DFT results

- Zn4SSe2Te (space group P3m1), (11-20) surface, 10.0 Å film: LDA electron affinity 3.78 eV
- GeBiSbTe₄, neutral Te vacancy (next to 3 Ge) in a sheet, simulation box of 28 atoms: PBEsol (remark: doubtful) electron affinity 4.56 eV
- VCrP₂Se₈ (space group C2, #5), nanosheet, number of layers: 1: r²SCAN+rVV10 electron affinity 5.14 eV
- Ag2CeYSe4 (space group C2/m), (100) surface, 18.5 Å film: PBE0 electron affinity 2.87 eV